At the r²SCANh level, Li2Mg3Si2 [R3m] shows a clamped-ion dielectric permittivity ε(∞) of 13.23, a minimum optical phonon frequency at q = 0 of 137 cm⁻¹ and a frequency of the highest optical mode at the Γ point (LO–TO splitting included) of 403 cm⁻¹.
At the r²SCAN0 level, Ca$_{5}$Al$_{6}$O$_{14}$ [Cmc2$_{1}$, No. 36] shows a clamped-ion dielectric permittivity ε(∞) of 2.73, a minimum optical phonon frequency at q = 0 of 69 cm⁻¹ and a frequency of the highest optical mode at the Γ point (LO–TO splitting included) of 971 cm⁻¹.
According to HSE06, Li$_{8}$SiO$_{6}$ [P6$_{3}$cm, No. 185] has a clamped-ion dielectric permittivity ε(∞) of 2.57 and a minimum optical phonon frequency at q = 0 of 144 cm⁻¹.
At the HSEsol level, MgGeAs$_{2}$ [I-42d, No. 122] shows a clamped-ion dielectric permittivity ε(∞) of 9.53, a minimum optical phonon frequency at q = 0 of 74 cm⁻¹ and a frequency of the highest optical mode at the Γ point (LO–TO splitting included) of 329 cm⁻¹.
According to HSEsol, cubic Na$_{3}$SbSe$_{4}$ has a clamped-ion dielectric permittivity ε(∞) of 5.24, a minimum optical phonon frequency at q = 0 of 60 cm⁻¹ and a frequency of the highest optical mode at the Γ point (LO–TO splitting included) of 276 cm⁻¹.
According to HSE06, foordite (SnNb$_{2}$O$_{6}$) has a clamped-ion dielectric permittivity ε(∞) of 5.64, a minimum optical phonon frequency at q = 0 of 29 cm⁻¹ and a frequency of the highest optical mode at the Γ point (LO–TO splitting included) of 925 cm⁻¹.
At the r²SCAN level, MgCdSi$_{2}$P$_{4}$ [I-4, No. 82] shows a clamped-ion dielectric permittivity ε(∞) of 8.64, a minimum optical phonon frequency at q = 0 of 92 cm⁻¹, a frequency of the highest optical mode at the Γ point (LO–TO splitting included) of 512 cm⁻¹ and a maximum principal static relative permittivity of 11.1.
According to r²SCAN, sillenite-type Bi$_{12}$GeO$_{20}$ has a clamped-ion dielectric permittivity ε(∞) of 5.67, a lowest optical phonon frequency of 45 cm⁻¹ and a frequency of the highest optical mode at the Γ point (LO–TO splitting included) of 709 cm⁻¹.
At the r²SCANh level, NaTaS5 [P21/c] shows a clamped-ion dielectric permittivity ε(∞) of 5.67.
At the r²SCAN level, Al$_{3}$BN$_{4}$ [Pmn2$_{1}$, No. 31] shows a clamped-ion dielectric permittivity ε(∞) of 4.40, a minimum optical phonon frequency at q = 0 of 251 cm⁻¹ and a frequency of the highest optical mode at the Γ point (LO–TO splitting included) of 1012 cm⁻¹.
At the HSE06, on the structure from r²SCAN+U level, In$_{3}$MoO$_{7}$ [P2$_{1}$, No. 4] shows a clamped-ion dielectric permittivity ε(∞) of 5.05.
According to r²SCAN, CaAl$_{2}$O$_{4}$ [Fd-3m, No. 227] has a clamped-ion dielectric permittivity ε(∞) of 3.14, a lowest optical phonon frequency of 233 cm⁻¹, a frequency of the highest optical mode at the Γ point (LO–TO splitting included) of 802 cm⁻¹ and a Pekar factor 1/ε$_{∞}$ − 1/ε_0 of 0.213.
According to r²SCANh, SrNb6O16 [Amm2] has a clamped-ion dielectric permittivity ε(∞) of 5.32, a minimum optical phonon frequency at q = 0 of -215 cm⁻¹ and a frequency of the highest optical mode at the Γ point (LO–TO splitting included) of 964 cm⁻¹.
At the HSE06 level, LiDyW$_{2}$O$_{8}$ [P2/c, No. 13] shows a clamped-ion dielectric permittivity ε(∞) of 3.81, a minimum optical phonon frequency at q = 0 of 41 cm⁻¹ and a frequency of the highest optical mode at the Γ point (LO–TO splitting included) of 956 cm⁻¹.
According to HSE06, on the structure from r²SCAN+U, SrLaFeSnO$_{6}$ [P2$_{1}$, No. 4] has a clamped-ion dielectric permittivity ε(∞) of 4.44.
At the r²SCANh level, HfTiO$_{4}$ [P2$_{1}$2$_{1}$2, No. 18] shows a clamped-ion dielectric permittivity ε(∞) of 5.17, a minimum optical phonon frequency at q = 0 of 103 cm⁻¹ and a frequency of the highest optical mode at the Γ point (LO–TO splitting included) of 814 cm⁻¹.